Calculated properties

- CdVI4 (C2/m, #12), sheet, 1-layer slab: HSE06+D3 calculated Eg 2.47 eV